Simulation summary

| Crystal | System | Method | Remark | Lowest eigenvalue of the saddle-point elastic dipole tensor relative to the orientation-averaged ground state (positive for lattice expansion) [eV] | Middle principal value of the elastic dipole difference between the transition state and the orientational average of the ground state, positive for expansion [eV] | Largest principal value of the saddle-point elastic dipole tensor relative to the orientationally averaged ground-state dipole tensor (positive for lattice expansion) [eV] |
|---|---|---|---|---|---|---|
| C-type scandium sesquioxide | migration of the Zn_Sc–V_Sc pair, path: the lowest for long-range travel, charge -4 | PBEsol | the pair may not be bound; a rival form or path lies close; not checked against measurements | -7.1 | 2.4 | 8.5 |